Simulation summary

When manganese on the yttrium site in cubic Y2O3 (S = 3/2 center of charge +1 and roughly S6 symmetry, on the Y site coordinated by 6 O at 2.28 Å on average) is calculated with DD-PBE0 on HSE06 geometries, the net spin magnetization summed over all Mn sites is 3.20 electrons, the net spin magnetization summed over all O sites is -0.21 electrons and the net spin magnetization summed over all Y sites is 0.01 electrons.